With PBEsol, we obtain for Er-doped layered hexagonal AlN (4.17% of cation sites, layers held flat) (zero external stress, random alloy modelled by one Al<sub>46</sub>Er<sub>2</sub>N<sub>48</sub> SQS) (remark: not checked against measurements) an energy difference from the wurtzite phase, E − E<sub>wurtzite</sub> of 183.0 meV per formula unit.

With r2SCAN+rVV10//rev-vdW-DF2, we obtain for adsorbed CN on the (110) surface of tungsten (simulation cell of 1.14 nm² in the surface plane) (remark: a forced packing, past saturation) an adlayer formation energy per adsorbate at 7.9 nm⁻², from CH<sub>4</sub>(g), NH<sub>3</sub>(g) and H<sub>2</sub>(g) of 1.17 eV.

Calculations on Mo in place of one Ni atom in the top plane of the Ni-terminated δ-Ni2Si(100) surface (axes b < a < c) with rev-vdW-DF2 (remark: this method missed its lab check on pure metals) yield an energy change on moving the impurity to this site from an equivalent site 4.4 Å below the surface of 0.72 eV.

With r2SCAN, we obtain for Cr<sub>i</sub> in 3C-SiC [#216] (in the lowest-energy configuration along its migration path) (remark: not checked against measurements) a relaxation volume (charge state +1, electron reservoir at the VBM) of 12.8 Å³ and a trace of the relaxation volume tensor for q = +1, E<sub>F</sub> at the CBM of 12.4 Å³.